Computed values

The (10-11) surface plane of potassium metathioborate (KBS2) in R-3c (10.7-Å-thick slab) was studied in DFT-PBEsol, where its valence band maximum below the vacuum level equals 5.19 eV.
A tantalum-on-molybdenum substitution (Ta_Mo) in cesium scandium molybdate (CsScMo2O8) in P-3m1 (1 out of 6) was studied in DFT-r2SCAN, where its lattice parameter a equals 5.858 Å, its cell parameter along the c axis equals 8.071 Å, its doped-site bond distance d_avg, averaged over the 4 nearest neighbours equals 1.845 Å and its relative change in mean atomic volume equals 0.633 %.
A neutral Se vacancy (site 1 of 3) in In4Se3S in Pm (32-atom cell) was studied in r2SCAN+rVV10, where its calculated max. energy gap near EF equals 0.893 eV and its calculated electronic gap between occupied and empty levels equals 0.893 eV.
rutile VO2 in P42/mnm was studied in HSE03, where its calculated VBM–CBM gap equals 0.00 eV. Experiment gives VO2 (P21/c) a band gap of 0.6 eV (298 K).
A copper-on-platinum substitution (Cu_Pt) in A15 V3Pt (1 out of 8) was studied in PET-OMat-S (machine-learned potential), where its energy of substitution equals 1.81 eV.
intermetallic FeIrPt6(100) surface in I4/mmm (3.9-Å-thick slab) was studied in DFT-HSE06, where its calculated VBM–CBM gap equals 0.00 eV.
Within DFT-r2SCAN, In substituting for Zn in ilmenite-type ZnSiO3 in R-3 (1 in 8) (remark: doubtful) is found to have a net spin magnetization integrated over the cell of 0.481 Bohr magnetons and a max. atomic spin moment ms of 0.091 Bohr magnetons.
A neutral I vacancy in Cs2NbCl4I2 in I4/mmm (36-atom cell, from the pure elements) was studied in PET-MAD-S 1.6 (machine-learned potential), where its E_form equals 2.13 eV.
Within DFT-PBEsol, a palladium-on-ruthenium substitution (Pd_Ru) (site 3 of 3) in intermetallic MgY6Ru5 in C2/m (1 out of 10) is found to have an energy of substitution of -1.44 eV.
The (001) surface plane of MgY2Te4 (magnesium yttrium telluride) in C2/m (13.1-Å-thick slab) was studied in DFT-HSE06, where its surface energy σ equals 1.01 J/m^2.
Within DFT-PBEsol, intermetallic Pt9ZnSn2 in P4/mmm is found to have a D(E) averaged from about 0.4 eV below to about 0.4 eV above EF of 0.535 states/eV per atom.
Within DFT-r2SCAN, the (101) surface of Co3Si in I4/mcm (4.0 Å film) (remark: doubtful) is found to have a work function of 4.91 eV.